First-principles data

Crystal & System & Functional & Remark & Quadrupole coupling C_Q of ¹⁷O [MHz] \\
\hline
amorphous InGaZnO4 & O atom (bonded to 1 Ga and 3 Zn; 2.96 Å from the defect) at an O vacancy holding one H (charge +1; as H on metal; the missing O was bonded to 2 In, 1 Ga and 1 Zn; nearest metals Ga at 1.7 Å, In at 2.4 Å, Zn at 2.6 Å, In at 2.8 Å and Zn at 3.2 Å) & LAK on r2SCAN geometries & such values missed their lab check; a learned potential made the glass & -3.84 \\